Crystal, Space group, Method, Remark, Result
tetragonal AgAuAl2Se4, I-4, r2SCAN meta-GGA, -, directional harmonic mean hole mass ⟨1/mh*⟩⁻¹ 0.422 m0
Ag2In2SeTe3, C2, HSEsol, -, directional harmonic mean hole mass ⟨1/mh*⟩⁻¹ 0.188 m0; Hill-averaged shear modulus GH 15.81 GPa; Hill Young's modulus EH 42.72 GPa; νH 0.351; polycrystalline longitudinal sound velocity 3.384 km/s; S-wave velocity of the polycrystalline material 1.622 km/s
Mg2Pb4Se5Te, P3m1, r2SCAN meta-GGA, -, directional harmonic mean hole mass ⟨1/mh*⟩⁻¹ 0.798 m0
monoclinic Ga4BAs3Sb2, Cm, DFT (PBEsol), doubtful: the gap is so narrow that the bands may be inverted, directional harmonic mean hole mass ⟨1/mh*⟩⁻¹ 0.069 m0
tetragonal Na2MoOF5, I4mm, BEEF-vdW, -, directional harmonic mean hole mass ⟨1/mh*⟩⁻¹ 6.357 m0; max. atomic spin moment ms 0.882 μB
LaYCu2O2Te2, P4mm, DFT (PBEsol), -, directional harmonic mean hole mass ⟨1/mh*⟩⁻¹ 0.388 m0; Hill-averaged shear modulus GH 18.67 GPa; Hill Young's modulus EH 51.92 GPa; second-order elastic constant C11 161.0 GPa; second-order elastic constant C12 47.58 GPa
monoclinic KInS, P21/m, r2SCAN meta-GGA, -, directional harmonic mean hole mass ⟨1/mh*⟩⁻¹ 0.609 m0
monoclinic PbCu2SiSe2Te2, C2, optB86b-vdW+U, -, directional harmonic mean hole mass ⟨1/mh*⟩⁻¹ 0.740 m0